Calculated properties

rhombohedral beta-CuSCN was studied in r²SCAN+rVV10, where its static k value equals 5.4. Within r²SCAN+rVV10, Br5 Cl3 Ta1 Tl1 [P1, #1] is found to have a static k value of 16.0. Within DFT-r2SCAN, CsGa₂F₇ (cesium gallium fluoride) [P4/mmm, #123] is found to have a static k value of 6.8. ScZn₃P₃ (scandium zinc phosphide) [R3m, #160] was studied in DFT-r2SCAN, where its static k value equals 32.1. TlCuZrTe₃ (thallium copper zirconium telluride) [P2₁/m, #11] was studied in DFT-r2SCAN, where its static k value equals 30.7. I1 Lu1 O1 [P4/nmm, #129] was studied in r²SCAN+rVV10, where its static k value equals 13.1. Within DFT-r2SCAN, ThSe₂ (thorium selenide) [P2₁/m, #11] is found to have a static k value of 15.4. Within DFT-r2SCAN, Cs2 F6 Na1 Sb1 [Fm-3m, #225] is found to have a static k value of 8.9. Within DFT-r2SCAN, V₂O₅ (vanadium oxide) [Pmc2₁, #26] is found to have a static k value of 19.9. In the lab, V2O5 (Pmmn) shows a static permittivity of 13.84. K2NiF4-type Ba₂ZrS₄ was studied in r²SCAN+rVV10, where its static k value equals 36.6. NaSnP (sodium tin phosphide) [R3m, #160] was studied in DFT-r2SCAN, where its static k value equals 14.2. Ba2CaCl6 [P-62m] was studied in DFT-r2SCAN, where its static k value equals 10.8. NaBeF₃ (sodium beryllium fluoride) [C2/c, #15] was studied in r²SCAN+rVV10, where its static k value equals 4.7. Within r²SCAN+rVV10, Cl4 Na1 O1 Ta1 [C2, #5] is found to have a static k value of 23.7. Within DFT-r2SCAN, ScAlO₃ (scandium aluminum oxide) [P6₃/mmc, #194] is found to have a static k value of 15.4. monoclinic AlNbO₄ was studied in DFT-PBEsol, where its static k value equals 12.9. Experiment gives AlNbO4 (C2/m) a static permittivity of 12 (ceramic, microwave frequency).